First-principles data

a 2-atom Cu cluster on α-cristobalite SiO2(101) with 4.9 single silanols per nm², unreacted with the surface; rev-vdW-DF2 (remark: the same calculation in r2SCAN+rVV10 missed its lab check; may include a change of the surface itself); energy of the heaped or upright form less the flat-lying form -0.07 eV
Si (elemental silicon), complex of a substitutional B impurity and a substitutional Te impurity, charge +1, atom: B with 3 Si at 2.08 Å and 1 Te at 2.40 Å, part of the defect; PBEsol ΔSCF on r2SCAN geometries (remark: such values missed their lab check, which had only other elements; one k-point can split like atoms by about 0.3 eV); ΔEB(B 1s) relative to B_Si (q = -1) 1.40 eV
GaN (wurtzite), Zr content 12.5% of cation sites, compensating cation vacancies 4.17% of cation sites, zero stress, single Ga40Zr6N48 SQS, monodomain state; HSE06 (remark: the same calculation in r2SCAN+rVV10 missed its lab check); d33 6.7 pm/V; d31 -2.4 pm/V; d15 -2.8 pm/V; effective piezoelectric coefficient d33,f of a clamped film along c 5.05 pm/V
a-In–Ga–Zn–O with cation ratio In:Ga:Zn = 5:1:3, In atom (bonded to 5 O; to 6 O without the defect; 2.61 Å from the defect) at an O vacancy holding two H (charge 0; as two H on metals; the missing O was bonded to 3 In and 1 Zn; nearest metals In at 1.9 Å, In at 2.5 Å, In at 2.5 Å, Zn at 2.6 Å and In at 3.6 Å); r²SCAN (remark: not checked against measurements; a learned potential made the glass; with the core hole its sign may differ); ΔEB(In 1s, initial state) with respect to the pristine-film In average -0.20 eV; initial-state In 1s core-level shift (CLS) from the same atom's binding energy in the pristine structure 0.03 eV
a-In–Ga–Zn–O with cation ratio In:Ga:Zn = 4:2:3, Zn atom (bonded to 4 O at 1.93 to 2.01 Å), defect-free quenched configuration #2; LAK on r2SCAN geometries (remark: such values missed their lab check; a learned potential made the glass); ⁶⁷Zn NMR quadrupolar coupling parameter C_Q -18.2 MHz
ZrO2 on Al2O3 (both amorphous), O atom (bonded to 3 Al at 1.80 to 1.94 Å; 2.4 Å from the defect's centre; 2.7 Å into the amorphous Al2O3 from the interface) at an O vacancy (charge 0; 3.1 Å into the amorphous Al2O3 from the interface) in a stack; HSE06 (remark: one small model of the interface; includes a wider rearrangement of the stack); q_IAO(O) in the ground state -0.90 e
dissociative electron attachment to gas-phase ScOF yielding O⁻ and ScF; ωB97M-V//ωB97X-D3(BJ) (remark: not checked against measurements; spin-contaminated); thermodynamic energy threshold E_thr at 0 K 5.10 eV
vacuum-separated HfO2 (010) slab containing 6 cation layers and constructed from the monoclinic structure (space group P21/c), uncovered surfaces, 2×1 periodic cell; one-shot HSE06 on r2SCAN+rVV10 orbitals and geometries (remark: this method missed its lab check; the k-mesh can miss a band edge); bulk-referenced ionization potential (average of the two surfaces) 9.00 eV
wurtzite Al0.75Sc0.25N with Hf on 18.8% of the cation sites and compensating vacancies on 6.25% of the cation sites, stress-free, one quasi-random Al24Sc12Hf9N48 cell; HSE06 (remark: the same calculation in r2SCAN+rVV10 missed its lab check); optical dielectric constant normal to the c-axis 5.11; extraordinary component of the high-frequency dielectric tensor, E ∥ c 5.54
Si–O bond cleavage in Si(OH)3-OSiH3 (a cluster model of SiO2) by F⁻ in aqueous solution, associative attack at 1 molar etchant, with 4 more water molecules included explicitly; LC-ωPBE-D3(BJ)/SMD//B3LYP-D4 (remark: this method missed its lab check); relative Gibbs energy of the pre-reactive complex (25 °C, separated reactants as zero) 12.7 kJ mol⁻¹; ΔG of TS1 for Si-F bond formation at 25 °C with respect to the separate reactants 43.6 kJ mol⁻¹; G_rel of the intermediate (adduct, 25 °C, separated reactants as reference) 27.0 kJ mol⁻¹; relative free energy of TS2 at 25 °C (Si-O cleavage, separated reactants taken as zero) 65.7 kJ mol⁻¹; Gibbs free energy of the product complex relative to the separated reactants at 25 °C 30.8 kJ mol⁻¹
surface reaction CHCHCHCHCH_ads → CHCHCHCCH_ads + H_ads on NiSi(010) terminated by both Ni and Si atoms (axis convention b < a < c); r2SCAN+rVV10//rev-vdW-DF2 (remark: not checked against measurements; the surface itself rearranges); reaction energy at infinite separation of the adsorbed species -0.08 eV
aqueous-phase rupture of the Zr–N linkage in Zr(OH)3-NHZr(OH)3, a molecular model of surface-oxidised zirconium nitride, by HF together with H3O⁺, explicit solvation by 3 extra waters, 1 molar etchant in preassociated form, bond from metal to entering group formed first; PBE0-D3(BJ)/SMD//B3LYP-D4 (remark: this method missed its lab check; rough, as its top isn't a saddle; the metal has fewer neighbors than in many solids, so may react far more easily than its film; the metal may hold too few waters; ωB97M-V's barriers on metals are below measured ones; forms with a further bridge, which can be much lower, were left out); ΔG‡(25 °C, largest rise from reactants or any earlier minimum) 51.7 kJ mol⁻¹; log10 of the per-bond transition state theory rate in s⁻¹ at 25 °C with 1 M preformed etchant complex 3.7